Computed values

Compound; Method; Result
NaCl-type TbAs(100)/cubic NaBr(100) interface, lattice match 2; r2SCAN+rVV10; "minimum atom–atom distance between film and substrate 3.20 angstrom; interfacial dipole 0.548 eV"
cubic Laves phase NdPt₂(100)/cubic CdS(100) interface; r2SCAN+rVV10; "minimum atom–atom distance between film and substrate 2.65 angstrom; interfacial dipole -1.20 eV"
L21 Co₂MnGe(110)/cubic BaZrO₃(110) interface; r2SCAN+rVV10; "minimum atom–atom distance between film and substrate 1.89 angstrom; interfacial dipole 1.40 eV"
α-Al(110)/rhombohedral SrNiF₆(11-20) interface; r2SCAN+rVV10; "minimum atom–atom distance between film and substrate 1.69 angstrom; interfacial dipole -3.48 eV"
hexagonal Ti(10-11)/sillenite-type Bi₁₂GeO₂₀(110) interface; r2SCAN+rVV10; "minimum atom–atom distance between film and substrate 1.86 angstrom; interfacial dipole 0.365 eV"
face-centered cubic Au(111)/TiO₂(101) [I4₁/amd] interface; r2SCAN+rVV10; "minimum atom–atom distance between film and substrate 2.44 angstrom; interfacial dipole 0.103 eV"
cubic MgAg(110)/cubic CdF₂(111) interface; r2SCAN+rVV10; "minimum atom–atom distance between film and substrate 1.93 angstrom; interfacial dipole -0.407 eV"
monoclinic Pd₅B₂(100)/cubic BAs(110) interface; r2SCAN+rVV10; "minimum atom–atom distance between film and substrate 2.13 angstrom; interfacial dipole -0.244 eV"
face-centered cubic Pt(100)/hexagonal InN(10-10) interface, lattice match 3; r2SCAN+rVV10; "minimum atom–atom distance between film and substrate 2.06 angstrom; interfacial dipole 1.08 eV"
tetragonal TiAl₃(001)/β-ZrMo₂O₈(001) interface; r2SCAN+rVV10; "minimum atom–atom distance between film and substrate 1.76 angstrom; interfacial dipole -0.848 eV"
rhombohedral PdCoO₂(01-15)/cubic BaTe(100) interface; r2SCAN+rVV10; "minimum atom–atom distance between film and substrate 2.59 angstrom; interfacial dipole 0.821 eV"
tetragonal TaAs(103)/cubic ZnS(110) interface, lattice match 2; r2SCAN+rVV10; "minimum atom–atom distance between film and substrate 2.44 angstrom; interfacial dipole 0.0327 eV"
H-phase Ti₂AlN(0001)/tetragonal SnO₂(100) interface; r2SCAN+rVV10; "minimum atom–atom distance between film and substrate 1.92 angstrom; interfacial dipole -1.04 eV"
α-Ga(100)/orthorhombic Ag₃PS₄(010) interface; r2SCAN+rVV10; "minimum atom–atom distance between film and substrate 2.48 angstrom; interfacial dipole -0.417 eV"
CrB-type NiB(010)/tetragonal GeO₂(100) interface; r2SCAN+rVV10; "minimum atom–atom distance between film and substrate 1.38 angstrom; interfacial dipole -0.600 eV"
cubic BaMoO₃(100)/cubic AlSb(100) interface; r2SCAN+rVV10; "minimum atom–atom distance between film and substrate 1.81 angstrom; interfacial dipole -1.54 eV"
cubic RuAl(110)/orthorhombic Rb₂Se₃(110) interface; r2SCAN+rVV10; "minimum atom–atom distance between film and substrate 2.39 angstrom; interfacial dipole 1.04 eV"
monoclinic Ir₄Si₅(001)/hexagonal GaN(10-10) interface; r2SCAN+rVV10; "minimum atom–atom distance between film and substrate 1.74 angstrom; interfacial dipole -0.0729 eV"
P63/mcm Ti5Si3(0001) on Fm-3m PbSe(111); r2SCAN+rVV10; "minimum atom–atom distance between film and substrate 2.44 angstrom; interfacial dipole -0.00492 eV"
cubic FeCo(110)/orthorhombic perovskite YScO₃(001) interface; r2SCAN+rVV10; "minimum atom–atom distance between film and substrate 1.89 angstrom; interfacial dipole 1.48 eV"
cubic LaN(100)/rhombohedral LaAlO₃(01-12) interface; r2SCAN+rVV10; minimum atom–atom distance between film and substrate 2.30 angstrom
face-centered cubic Au(111)/orthorhombic perovskite GdGaO₃(100) interface; r2SCAN+rVV10; "minimum atom–atom distance between film and substrate 2.34 angstrom; interfacial dipole 0.706 eV"
Pmmn RuB2(110) on Fm-3m CdF2(111); r2SCAN+rVV10; "minimum atom–atom distance between film and substrate 1.44 angstrom; interfacial dipole 0.230 eV"
cubic TiN(100)/B1 KF(100) interface; r2SCAN+rVV10; "minimum atom–atom distance between film and substrate 2.23 angstrom; interfacial dipole 1.83 eV"
full-Heusler Co₂FeAl(100)/cubic KMgF₃(100) interface; r2SCAN+rVV10; "minimum atom–atom distance between film and substrate 2.20 angstrom; interfacial dipole 1.39 eV"
Pm-3m LaZn(111) on P63mc AlN(0001)A, fit 2; r2SCAN+rVV10; "minimum atom–atom distance between film and substrate 2.36 angstrom; interfacial dipole 0.473 eV"
trigonal Ag₂F(01-11)/antifluorite Na₂Te(110) interface; r2SCAN+rVV10; "minimum atom–atom distance between film and substrate 2.15 angstrom; interfacial dipole 1.01 eV"
P6/mmm YCu5(0001) on P-3c1 Mg4Nb2O9(0001); r2SCAN+rVV10; "minimum atom–atom distance between film and substrate 2.40 angstrom; interfacial dipole 2.50 eV"
rutile-type RuO₂(100)/cubic CdF₂(110) interface; r2SCAN+rVV10; "minimum atom–atom distance between film and substrate 2.05 angstrom; interfacial dipole 1.71 eV"
α-Al(111)/trigonal SrSb₂O₆(10-11) interface; r2SCAN+rVV10; "minimum atom–atom distance between film and substrate 1.79 angstrom; interfacial dipole -0.227 eV"
tetragonal HfSiS(001)/cubic CaS(100) interface; r2SCAN+rVV10; "minimum atom–atom distance between film and substrate 3.12 angstrom; interfacial dipole 0.154 eV"
hexagonal Pt₂Ge(10-11)/cubic CaO(100) interface; r2SCAN+rVV10; "minimum atom–atom distance between film and substrate 2.14 angstrom; interfacial dipole 2.15 eV"